Calculated properties

Formula; Case; Functional; Remark; Thermochemical threshold energy at 0 K [eV]
gas-phase dissociative electron attachment e⁻ + Fe(acac)2 → Fe(acac)⁻ + acac; acac: acetylacetonato; PBE0-D3(BJ)//ωB97X-D3(BJ); not checked against measurements; 4.30
gas-phase dissociative ionization e⁻ + SiMe3(dmae) → SiMe2(dmae) + CH3⁺ + 2 e⁻; dmae: 2-dimethylaminoethoxo; PBE0-D3(BJ)//ωB97X-D3(BJ); not checked against measurements; 13.76
gas-phase dissociative electron attachment e⁻ + SnH2Me2 → SnHMe2⁻ + H; -; CCSD(T)//ωB97X-D3(BJ); not checked against measurements; 1.60
the gas-phase dissociative electron attachment e⁻ + MoO2Cl2 → MoOCl2 + O⁻; -; PBE0-D3(BJ)//ωB97X-D3(BJ); not checked against measurements; 4.49
dissociative electron ionisation of an isolated TaHF3 molecule giving neutral TaHF2, F⁺ and 2 outgoing electrons; -; CCSD(T)//ωB97X-D3(BJ); "not checked against measurements; a ground state's spin is unsure"; 23.30
gas-phase dissociative electron attachment e⁻ + Rh(Me-amd)(C2H4) → Rh(C2H4) + Me-amd⁻; Me-amd: N,N'-dimethylacetamidinato; r²SCAN-D4//ωB97X-D3(BJ); not checked against measurements; 1.60
gas-phase dissociative ionization e⁻ + Ru(acac)(CO)2 → Ru(acac)(CO)⁺ + CO + 2 e⁻; acac: acetylacetonato; r²SCAN-D4//ωB97X-D3(BJ); not checked against measurements; 9.70
reaction PbOF2(g) + e⁻ → PbF2(g) + O⁻(g); -; CCSD(T)//ωB97X-D3(BJ); not checked against measurements; -0.81
the gas-phase dissociative electron attachment e⁻ + MoO2(NMe2)2 → MoO2(NMe2)⁻ + NMe2; -; ωB97M-V//ωB97X-D3(BJ); not checked against measurements; 1.63
the gas-phase dissociative ionization e⁻ + AlH2(NEtMe) → AlH(NEtMe) + H⁺ + 2 e⁻; -; B2GP-PLYP-D3(BJ)//ωB97X-D3(BJ); not checked against measurements; 17.15
dissociative electron ionisation of an isolated GaFBr molecule giving neutral GaBr, F⁺ and 2 outgoing electrons; -; r²SCAN-D4//ωB97X-D3(BJ); not checked against measurements; 20.86
gas-phase dissociative ionization e⁻ + Hf(CF3)(OMe)3 → Hf(OMe)3 + CF3⁺ + 2 e⁻; -; ωB97M-V//ωB97X-D3(BJ); not checked against measurements; 12.54
gas-phase electron–GeCl(OH)3 collision process yielding the Ge(OH)3⁺ fragment ion, a neutral Cl atom and 2 free electrons; -; PBE0-D3(BJ)//ωB97X-D3(BJ); not checked against measurements; 11.77
dissociative electron ionisation of an isolated Ga(O)H molecule giving neutral GaH, O⁺ and 2 outgoing electrons; -; ωB97M-V//ωB97X-D3(BJ); not checked against measurements; 17.95
gas-phase dissociative electron capture by [SiF4(py)] producing F⁻ and neutral [SiF3(py)]; py: pyridine; PBE0-D3(BJ)//ωB97X-D3(BJ); not checked against measurements; 2.23
the gas-phase dissociative ionization e⁻ + SiCl2(NH2) → SiCl2⁺ + NH2 + 2 e⁻; -; ωB97M-V//ωB97X-D3(BJ); not checked against measurements; 12.24
the gas-phase dissociative ionization e⁻ + SiH2(NMe2) → SiH2 + NMe2⁺ + 2 e⁻; -; r²SCAN-D4//ωB97X-D3(BJ); "not checked against measurements; a ground state's spin is unsure; the ion is taken intact, though it has a lower isomer"; 11.71
reaction SF4(g) + e⁻ → SF3(g) + F⁻(g); -; PBE0-D3(BJ)//ωB97X-D3(BJ); not checked against measurements; 0.66
gas-phase dissociative electron attachment e⁻ + SiCl2(OSiMe3) → SiCl(OSiMe3) + Cl⁻; -; B2GP-PLYP-D3(BJ)//ωB97X-D3(BJ); not checked against measurements; -0.72
gas-phase dissociative ionization e⁻ + SeHEt → SeH⁺ + C2H5 + 2 e⁻; -; B2GP-PLYP-D3(BJ)//ωB97X-D3(BJ); not checked against measurements; 12.27
gas-phase ion-pair formation e⁻ + NtBu → tBu⁻ + N⁺ + e⁻; parent molecule: tert-butylnitrene; PBE0-D3(BJ)//ωB97X-D3(BJ); not checked against measurements; 18.04
the gas-phase dissociative ionization e⁻ + n-C3F7OCF=CF2 → CF3CF2CFOCFCF2 + F⁺ + 2 e⁻; parent molecule: perfluoro(propyl vinyl ether); PBE0-D3(BJ)//ωB97X-D3(BJ); -; 22.40
the gas-phase dissociative ionization e⁻ + PdCp(allyl) → PdCp + allyl⁺ + 2 e⁻; -; PBE0-D3(BJ)//ωB97X-D3(BJ); "not checked against measurements; a structure keeps a stray imaginary mode"; 11.11
gas-phase ion-pair formation e⁻ + P(vinyl)3 → P(vinyl)2⁺ + C2H3⁻ + e⁻; -; PBE0-D3(BJ)//ωB97X-D3(BJ); not checked against measurements; 9.98
gas-phase ion-pair formation e⁻ + Cu(acac)(CO) → Cu(acac)⁻ + CO⁺ + e⁻; acac: acetylacetonato; B2GP-PLYP-D3(BJ)//ωB97X-D3(BJ); not checked against measurements; 15.48
the gas-phase dissociative electron attachment e⁻ + GaH(NH3) → Ga(NH3) + H⁻; -; ωB97M-V//ωB97X-D3(BJ); not checked against measurements; 2.09
the gas-phase dissociative ionization e⁻ + SeH(SH) → SeH⁺ + SH + 2 e⁻; -; B2GP-PLYP-D3(BJ)//ωB97X-D3(BJ); not checked against measurements; 11.99
reaction SiH2(CF3)(g) + e⁻ → SiH2⁺(g) + CF3(g) + 2e⁻; -; PBE0-D3(BJ)//ωB97X-D3(BJ); not checked against measurements; 11.62
the gas-phase dissociative ionization e⁻ + WSCl3 → WCl3⁺ + S + 2 e⁻; -; CCSD(T)//ωB97X-D3(BJ); "not checked against measurements; some of this molecule's thresholds have a large triples correction; a ground state's spin is unsure"; 13.20
gas-phase negative ion formation via e⁻ + ZrH2F2 → ZrHF2⁻ + H; -; PBE0-D3(BJ)//ωB97X-D3(BJ); not checked against measurements; 2.21
gas-phase electron–BBrI2 collision process yielding the BBrI⁺ fragment ion, a neutral I atom and 2 free electrons; -; r²SCAN-D4//ωB97X-D3(BJ); not checked against measurements; 10.29
gas-phase dissociative electron attachment e⁻ + dmamp → (CH3)2NCH2C(CH3)2⁻ + O; parent molecule: 1-dimethylamino-2-methyl-2-propoxyl radical; B2GP-PLYP-D3(BJ)//ωB97X-D3(BJ); not checked against measurements; 3.63